formula; system; theory; remark; NQCC C_Q for ¹⁷O [MHz]
reduced-density amorphous InGaZnO4 (ρ = 5.53 g cm⁻³); "O atom (bonded to 1 In, 1 Ga and 1 Zn; 3.19 Å from the defect) at interstitial H (charge +1; as a hydroxyl; nearest metals Zn at 2.5 Å, In at 2.6 Å, In at 2.6 Å, In at 2.7 Å and Ga at 2.9 Å)"; LAK on r²SCAN geometries; "such values missed their lab check; a learned potential made the glass"; 5.14